Within r2SCAN+rVV10, a Ta atom (bonded to 5 F, and to Mo of the surface) of intact adsorbed TaF5 on adsorbate-free Mo(110) (coverage = 0.89/nm2) (remark: partly dissociated, with a bond stretched by over 18%) is found to have a shortest Ta–F bond length of 1.87 Å, a d_max(Ta–F) of 2.26 Å, a length of the Ta-Mo bond to the substrate of 2.58 Å and a height relative to the topmost heavy atom of the surface before adsorption of 2.3 Å.